Computed values

reaction Al(C₂H₅)₂(dmap)* → Al(C₂H₅)₂* + dmap* on Al-terminated Ni₂Al₃(101̄1), dmap: 1-dimethylamino-2-propoxide
functional: rev-vdW-DF2
d(Al–O) at the transition state for the bond being cleaved: 3.10 Å
imaginary frequency of the transition state (magnitude, rigid slab): 78 cm⁻¹
net Bader charge of the adsorbate at the transition state: -0.74 e
ZPE difference between transition state and initial state: -0.04 eV

tetragonal SrTiO₃, Pd on the Ti site, charge -1, spin 1/2, about C1 symmetry, nucleus: O with 1 Ti at 1.89 Å, 1 Pd at 2.00 Å and 4 Sr at 2.63 to 2.89 Å, 2.0 Å from the atom with the most spin
functional: HSE06 hybrid DFT
remark: some of the distortion may be the host's own
net p-electron spin within the atom's projector augmented-wave sphere: 0.010 electrons

monoclinic ZrO2 (P21/c), C on O's site next to Sr on Zr's site, charge -1, spin 1/2, on the O site with 3 Zr at a mean 2.09 Å, about C1 symmetry, nucleus: Sr with 6 O at 2.29 to 2.50 Å, part of the defect, 2.9 Å from the atom with the most spin
functional: DD-PBE0 on HSE06 geometries
⁸⁷Sr quadrupole coupling e²Qq/h: 67.5 MHz
N↑ − N↓ in the atom's Voronoi cell: 0.003 electrons

amorphous In-Ga-Zn oxide (In:Ga:Zn = 2:1:2), O atom (bonded to 1 In, 1 Ga and 2 Zn; 3.16 Å from the defect) at an O vacancy (charge +2; the missing O was bonded to 2 In and 1 Ga; nearest metals Ga at 2.0 Å, In at 2.2 Å, In at 2.5 Å, Ga at 3.3 Å and Zn at 3.6 Å)
functional: r2SCAN meta-GGA
remark: such values missed their lab check; a learned potential made the glass; includes a lasting rearrangement of the glass
¹⁷O NMR quadrupolar coupling parameter C_Q: 2.38 MHz
asymmetry parameter of the nuclear quadrupole interaction: 0.68

reaction CoCp2* → Co(cyclo[CCHCHCHCH])(Cp)* + H* on Co/Si-terminated CoSi(100) precovered with 2.6 N(CH3)2 per nm², 1.56 nm² of surface per periodic cell
functional: RPBE//rev-vdW-DF2
remark: any barrier to entering the layer is left out
TS energy vs. gas-phase reactant: 1.15 eV

SiO2 on Si0.75Ge0.25(001) strained to Si, O atom (bonded to 2 Si at 1.62 to 1.63 Å with an angle of 147°; 2.3 Å from the defect's centre; 4.5 Å into the amorphous SiO2 from the interface) at an O vacancy (charge 0; 5.6 Å into the amorphous SiO2 from the interface) in a stack
functional: HSE06 hybrid DFT
remark: one small model of the interface; the alloy is an ordered stand-in
q_O (IAO, ground state): -0.93 e

hydroxylated m-HfO₂(1̄11) termination (per nm²: 2.3 terminal OH, 2.3 μ-OH, 2.3 H₂O), O atom (bonded to Ru, and to Hf of the surface) of intact adsorbed RuO4, coverage = 0.76/nm2
functional: HSE06 ΔSCF on r²SCAN+rVV10 geometries
remark: its lab check passed, but had no case like this; a bond of the surface opens; less sure, as electrons probably drifted into a level that the hole pulls down
O 1s BE (vs. E_vac of the adsorbate-free surface, one-point calibration to experiment): 535.37 eV
O 1s chemical shift referenced to the substrate's own O 1s line: 0.65 eV

zinc-blende ZnS(110) with a monolayer of H₂S (one per top-layer Zn) that is one-third dissociated to SH and H, surface S atom (bonded to H and Zn, and to Hf of the adsorbate; accepting an H bond from S, donating an H bond to S; level with the adsorbate-free surface's top heavy atom) beside reacted HfCl4 (turned into Cl4H2HfS (with H2S from the slab, on S and Zn)), coverage = 0.82/nm2
functional: r²SCAN on r²SCAN+rVV10 geometries
remark: the surface is metastable, as it has a lower form; other products may be lower
S Bader charge (ground state): -0.58 e
atoms-in-molecules (AIM) charge on S with the core vacancy present and its charge counted: -0.40 e

tetragonal rutile SnO₂, Ir on the Sn site, charge +2, spin 1/2, about D2h symmetry, nucleus: O with 1 Ir at 1.95 Å and 2 Sn at 2.11 to 2.16 Å, 1.95 Å from the atom with the most spin, mean of 4 alike
functional: DD-PBE0 on HSE06 geometries
¹⁷O Fermi contact term: -10.8 MHz
anisotropic part b of the ¹⁷O hyperfine interaction (A∥ = a_iso + 2b): -18.6 MHz
electric quadrupole interaction constant eQV_zz/h of O-17: -5.02 MHz
N↑ − N↓ in the atom's Voronoi cell: 0.109 electrons

clean Nb(110) surface after uptake of 3.3 I atoms/nm², simulation cell with a 0.92 nm² cross-section parallel to the surface
functional: r²SCAN+rVV10
remark: from a provisional projection
I-Nb ICOHP (avg.), added I attached to 3 Nb: -1.85 eV
average covalent bond order ICOBI between I and Nb for newly added I bonded to 3 Nb: 0.33

Al1 Ni3 (No. 221), one Br atom captured by the Ni monovacancy
functional: r²SCAN+rVV10 on rescaled r²SCAN geometries
remark: not checked against measurements; run without spin, though r2SCAN would give the crystal moments; the small cell strains the interstitial, raising its energy
log10 of the vacancy-to-host-atom ratio at which half of the bromine is trapped at 100 °C: -65.6
log10 of the vacancy-to-host-atom ratio at which half of the bromine is trapped at 400 °C: -36.8
log10 of the vacancy-to-host-atom ratio at which half of the bromine is trapped at 800 °C: -23.4

the aqueous oxidation of the Si-Si bond of SiF-Si at a corner of a ten-atom cage cut from silicon and capped with H, as on a (111) face (a cluster model of silicon) by ClO⁻, 3 further explicit waters, etchant at 1 mol/L, multistep oxidation
functional: r²SCAN-D4/SMD//B3LYP-D4
remark: this method missed its lab check; the vibrations don't confirm a saddle
Gibbs free energy of the first transition state (Si-O bond formation) relative to the separated reactants at 25 °C: 42.7 kJ/mol

Sb substituting for Si at the coincidence interface of C54 TiSi₂(001) with N-terminated TiN(111), 1 solute per 1.38 nm², 7:19 surface-cell coincidence, twist 4.2°, TiN strain -3.1% and -3.6%, axes set so that a < b < c
functional: r2SCAN meta-GGA
remark: not checked against measurements; an idealized interface, with no sites tried inside the TiN
minimum segregation energy over all sites, relative to a substitutional site in bulk TiSi₂ (negative if bound): -0.86 eV

the reaction AlH(CH3)2Cl* → AlH(CH3)2* + Cl* on Al/Cu-terminated η2-CuAl(001) (axes b < c < a)
functional: RPBE//rev-vdW-DF2
activation energy from the adsorbed reactant: 0.53 eV

slab model of the monoclinic Hf₀.₅Zr₀.₅O₂ (001) surface (P21/c, free-standing, 6 cation layers), Hf and Zr in alternate planes, 2×1 cell, bare, doped with 1 Zn for Hf and 1 O vacancy per 53 Å² cell, dopants in the outermost cation layer at the face with the lower vacuum level before doping
functional: one-shot HSE06 on r²SCAN+rVV10 orbitals and geometries
remark: the same calculation in r2SCAN+rVV10 missed its lab check
Zn segregation energy relative to the central layer of the film, negative for favorable segregation: -1.840 eV per Zn

gas-phase dissociative electron attachment e⁻ + LaCl2(NEt2) → LaCl2⁻ + NEt2
functional: ωB97M-V//ωB97X-D3(BJ)
remark: not checked against measurements
minimum energy thermochemically required for the reaction at 0 K: 2.51 eV

single iron atom on the (100) face of iridium
functional: transition-state theory on RPBE with r²SCAN+rVV10's prefactor
remark: the same calculation in r2SCAN+rVV10 missed its lab check on barriers
surface-diffusion hop rate per path, lowest-barrier direction, 25 °C: 0.0011 s⁻¹
surface-diffusion hop rate per path, lowest-barrier direction, 100 °C: 1.5 s⁻¹
surface-diffusion hop rate per path, lowest-barrier direction, 250 °C: 5500 s⁻¹
surface-diffusion hop rate per path, lowest-barrier direction, 400 °C: 530000 s⁻¹

ZnO(0001) (wurtzite, hydroxylated, 5.6 bridging OH/nm²), surface O atom (bonded to H and 2 Zn; accepting an H bond from O; 0.2 Å above the adsorbate-free surface's top heavy atom) beside the adsorbed product of the step O-InEt2* + H2O → O-InEt(OH)* + C2H6 (earlier: InEt3 binds at O-H and loses Et as C2H6), coverage = 0.92/nm2
functional: r²SCAN on r²SCAN+rVV10 geometries
remark: the slab has an unscreened polarization field; the product may have lower forms
O Bader charge (ground state): -1.27 e
atoms-in-molecules (AIM) charge on O with the core vacancy present and its charge counted: -0.81 e

Hf1 O4 Si1 (No. 141), defect pair of Al on the Si site and F on the O site, charge -1, spin 1/2, about Cs symmetry, nucleus: F with 1 Al at 1.74 Å and 2 Hf at 2.23 to 2.35 Å, part of the defect, 2.23 Å from the atom with the most spin
functional: HSE06 hybrid DFT
remark: this charge is never the stable one; in a test radical the isotropic part was over 25% off the all-electron value
a_iso(¹⁹F): -12.2 MHz
¹⁹F dipolar hyperfine coupling T (A∥ = A_iso + 2T): 21.8 MHz

Hf (No. 194), scandium impurity atoms dissolved
functional: PBEsol on r²SCAN geometries
remark: the same calculation in r2SCAN missed its lab check on differences between solutes
equilibrium activation enthalpy of vacancy-assisted diffusion, with its most stable site as the zero of energy: 3.30 eV

amorphous carbon-doped silicon oxide (SiCOH) with a methyl/Si molar ratio of one third (represented by Si₃₀C₁₀O₅₅H₃₀), reaction Si-CH3 + HBr → Si-Br + CH4 of one molecule with one Si-CH3 bond, one typical bond, r = 1.83 Å, θ(Si–C–X) = 110°/110°/112°, nearest neighbors of attacked Si: 3 O and 1 C, of leaving C: 3 H and 1 Si
functional: PBE0-D3(BJ) on r²SCAN+rVV10 geometries
remark: not checked against measurements; the glass is a bond-switching model
E(pre-reaction complex) − E(empty glass) − E(free molecule): 0.07 eV

NH₂ adsorbed on Ru(0001) precovered with 1.3 hfac per nm², 1.59 nm² cell, hfac: hexafluoroacetylacetonate
functional: rev-vdW-DF2
shortest adsorbate-to-substrate N–Ru bond distance: 2.11 Å
longest nitrogen-hydrogen bond length in the adsorbate: 1.03 Å

SiO₂ on Si₀.₅Ge₀.₅(001) with the in-plane lattice parameter of the Si₀.₅Ge₀.₅ fixed to that of Si, Si dangling bond (backed by two Si and one Ge, a centre of the Pb family) near the interface, 0.9 Å into the Si0.5Ge0.5 from interface 1, total charge 0, reaction: Si-H + HF → Si-F + H2
functional: RPBE + transition-state theory with a kT/h prefactor
remark: one path at one site in one model; the products have a lower arrangement; not checked against measurements
log10(k_reverse [s⁻¹]) at 125 °C, incl. ZPE: -9.8
log10(k_reverse [s⁻¹]) at 400 °C, incl. ZPE: -0.3

glassy As₂Se₃, reaction Se-Se + H2 → Se-H + H-Se of one molecule with one Se-Se bond, one 2.37 Å site chosen for a low transition-state energy, attacked Se having 1 Se and 1 As nearest neighbours, leaving Se having 1 Se and 1 As, at an angle of 86° to the bond
functional: PBE0-D3(BJ) on r²SCAN+rVV10 geometries
remark: barely checked against measurements; a learned potential made the glass; other bonds change too; probably about 0.2 eV too low, to judge by coupled cluster on molecules
transition-state energy relative to the gas-phase molecule and pristine glass: 1.31 eV
activation energy relative to the molecule's lowest-energy state next to the bond: 1.35 eV

SiO₂(101) (α-cristobalite, 4.9 single silanols/nm²), band of the rock of OH2 bonded to La (mixed with the wag of OH2 bonded to La; one mode per cell) at the reacting site after the step La-O-H* + Hf(NMe2)4 → La-O-Hf(NMe2)3* + HNMe2 (earlier: LaCp3 binds at O-H and loses Cp as CpH, then H2O replaces the grafted group's Cp with OH, releasing CpH (twice)), cell covering 1.6 square nanometres
functional: r²SCAN+rVV10
remark: such values missed their lab check in r2SCAN+rVV10; other bonds also changed, which the equation doesn't show; the product may have lower forms
harmonic normal-mode frequency: 808 cm⁻¹
harmonic frequency with H replaced by D: 583 cm⁻¹

gaseous Al(EtCp)Me2, name: (ethylcyclopentadienyl)dimethylaluminium
functional: G0W0@ωB97X-D3(BJ)//ωB97X-D3(BJ)
remark: not checked against measurements
ionization energy of occupied level 2, counted from the highest, degenerate levels grouped: 9.2 eV
ionization energy of occupied level 3, counted from the highest, degenerate levels grouped: 10.0 eV
ionization energy of occupied level 4, counted from the highest, degenerate levels grouped: 11.0 eV
ionization energy of occupied level 5, counted from the highest, degenerate levels grouped: 12.4 eV
ionization energy of occupied level 6, counted from the highest, degenerate levels grouped: 12.9 eV
ionization energy of occupied level 7, counted from the highest, degenerate levels grouped: 13.2 eV

clean Si₀.₅Ge₀.₅(100)-p(2×2) with buckled dimers, C atom (bonded to 2 H, O and C) of intact adsorbed EtOH, coverage = 0.82/nm2
functional: PBEsol ΔSCF on r²SCAN+rVV10 geometries
remark: one random arrangement of the alloy; less sure, as electrons probably drifted into a level that the hole pulls down
C 1s BE (vs. E_vac of the adsorbate-free surface, one-point calibration to experiment): 291.96 eV

polar orthorhombic HfO₂ (space group Pca2_1) with 6.25% of the cations replaced by Sc and 3.12% of the anions replaced by H, zero stress, one Hf₃₀Sc₂O₆₂H₂ SQS supercell, coherent switching, oxygen moving across the cation planes, Pbcm pathway
functional: DFT-LDA
remark: not checked against measurements
energy difference between the reversed and initial states at fixed dopant positions: -0.1 meV per formula unit
switched charge density along c divided by two (Ps): 66.2 μC/cm²

ordered Hf₀.₅Zr₀.₅O₂ (No. 7), defect pair of Sr on the Hf site and Ta on the Hf site, polar orthorhombic phase, Hf and Zr in alternate (001) planes, charge 0, spin 1/2, about C1 symmetry, nucleus: Zr with 7 O at 2.01 to 2.33 Å, 2.1 Å from the atom with the most spin
functional: PBEsol on HSE06 geometries
remark: this charge is never the stable one
e²qQ/h (⁹¹Zr): -15.6 MHz
N↑ − N↓ in the atom's Voronoi cell: -0.008 electrons

lone Mn adatom at a square-microfaceted A step on Zn(0001)
functional: GGA-PBEsol
remark: the same calculation in r2SCAN+rVV10 missed its lab check on metal adatoms; the adatom is metastable, as it's lower once it enters or rearranges the surface
E_ads(step foot) relative to the gas-phase atom (negative = exothermic): -2.980 eV

gas-phase adduct of WO(NH₂)Cl₃ with NH₃ preceding protonolysis to WO(NH₂)₂Cl₂ and HCl, multiplicity = 1
functional: r²SCAN-D4//ωB97X-D3(BJ)
remark: not checked against measurements
ΔH_298 with respect to the isolated reactants: -95.4 kJ/mol

hexagonal SiC (4H, P6₃mc) with 1.3×10²¹ V atoms/cm³ occupying 2.78% of the Si positions, neutral dopant in a periodic supercell, quasi-cubic site with 4 C neighbors, undoped r2SCAN lattice parameters, Cs site symmetry, without SOC
functional: LAK on r²SCAN geometries
remark: not checked against measurements; another form is close in energy, and other methods may prefer it; the conduction band edge is ill-defined
lowest majority-spin CBM sublevel shift (doped minus undoped): -0.409 eV
percentage spectral weight in the lowest-lying majority-spin level of the split conduction band bottom: 19 %
energy shift upon doping of the second-lowest majority-spin level of the split conduction band minimum: -0.005 eV
spectral weight of the second-lowest CBM-derived level (majority spin): 64 %